{"formula": "tetragonal La2SbN", "sg": "P4/nmm", "xc": "r2SCAN", "volume per atom [Å³ per atom]": 27.2}
{"formula": "triclinic Sc17GaIr6O36", "sg": "P1", "xc": "r2SCANh", "volume per atom [Å³ per atom]": 11.6}